DFT results

formula & space group & method & remark & result \\
\hline
tetragonal Pd3V2 & I4/mmm & HSE & without LO-TO splitting & highest zone-center phonon frequency 289 cm⁻¹ \\
monoclinic Nb3TaCu4O12 & C2 & r²SCAN & - & highest zone-centre vibration of the computed cell 891.5 cm⁻¹; energy of mixing from CuNbO3 and CuTaO3 in the C2/m structure -1.699 meV/atom \\